First-principles data

Within PBE0, Ga4Ba3O9 in P-1 is found to have a static k value of 10.2.
BaAu2SiSe4 in I222 was studied in r2SCAN+rVV10, where its static k value equals 12.6.